Calculated properties

r²SCAN gives Tl2SnO3 (Pnma) an rms displacement of Tl along the a axis at 298 K of 0.141 Å, a b-axis RMS displacement of Tl at 298 K of 0.112 Å, an rms thermal displacement of Tl atoms parallel to c at 298 K of 0.148 Å, an rms displacement of Sn along the a axis at 298 K of 0.085 Å, a b-axis RMS displacement of Sn at 298 K of 0.066 Å and an rms thermal displacement of Sn atoms parallel to c at 298 K of 0.084 Å. r²SCAN predicts that YAg3Sc2Se6 (C2/m) has a F_vib(50 K) of 20 meV atom⁻¹, a F_vib(100 K) of 12 meV atom⁻¹, a F_vib(200 K) of -17 meV atom⁻¹, a F_vib(298 K) of -58 meV atom⁻¹, a F_vib(600 K) of -227 meV atom⁻¹ and a F_vib(1000 K) of -511 meV atom⁻¹. r2SCAN + SOC gives hole transport in BiInTe3 (P21/m) (remark: The undoped crystal's own electrons and holes change the coefficient by 10 μV/K or more up to 10¹⁹ per cm³ at 300 K, up to 10²⁰ at 600 K and up to 10²⁰ at 900 K, and the second set's often at heavier doping and lower temperature too. Those values, of which some even have their sign reversed, hang on the gap, and on giving electrons and holes the same relaxation time. r2SCAN usually makes a gap too narrow. HSE06 gives these bands a gap of 0.24 eV) a Seebeck coefficient at 600 K and a carrier concentration of 1e+18 cm⁻³ of -67 μV K⁻¹, a Seebeck coefficient at 600 K and a carrier concentration of 1e+19 cm⁻³ of -18 μV K⁻¹, a Seebeck coefficient at 600 K and a carrier concentration of 1e+20 cm⁻³ of 184 μV K⁻¹ and a Seebeck coefficient at 600 K and a carrier concentration of 1e+21 cm⁻³ of 88 μV K⁻¹. r2SCAN+rVV10 predicts that Y2TeS2 (Immm) (temp. 300 K) has a median mean free path of heat-carrying phonons of 22 nm, a thermal-conductivity-weighted median phonon group velocity of 2.4 km/s and a median heat-carrier lifetime of 9.6 ps.